DFT results

| formula | space group | system | theory | remark | ¹⁷O A_iso [MHz] | anisotropic part b of the ¹⁷O hyperfine interaction (A∥ = a_iso + 2b) [MHz] |
|---|---|---|---|---|---|---|
| monoclinic HfO₂ | P2₁/c | niobium–indium complex (Nb_Hf–In_Hf), charge +1, spin 1/2, about C1 symmetry, nucleus: O with 2 Hf at 2.03 to 2.09 Å and 1 In at 2.09 Å, 2.81 Å from the atom with the most spin | r2SCAN on HSE06 geometries | in a test radical the isotropic part was over 25% off the all-electron value | -5.82 | -6.50 |